orthorhombic As4 Ir1 Ni1 Ru2 Sr2 (space group C222) | HISS | volume 19.3 Å^3/atom
orthorhombic La1 Ni1 Rh1 (space group Imma) | BLYP | average DOS within approximately ±0.2 eV of the Fermi level 0.658 states/eV per atom
monoclinic C3 N6 Y2 (space group C2/m) | PBEsol | CBM effective mass 0.78 m₀
rhombohedral Cd6 S7 Zn1 (space group R3m) | PET-OMat-S (machine-learned potential) | volume 25.3 Å^3/atom
rhombohedral As1 Ga2 In2 P3 (space group R3m), at 0.5 GPa | LAK | theoretical bandgap energy 0.72 eV
cubic Al1 Cu1 Ir1 Pd1 (space group F$\bar{4}$3m) | LDA (VWN) | average DOS within approximately ±0.2 eV of the Fermi level 0.377 states/eV per atom | average electron speed at the Fermi level 5.443 10⁵ m/s
orthorhombic F4 La4 S1 Se3 (space group Fmm2) | r2SCAN | average bond length from Se to its 12 closest atoms 3.192 Å
Ga3AlN2P2 (space group Cm) | HSE06 | theoretical smallest valence-to-conduction band gap at the same k-point 0.954 eV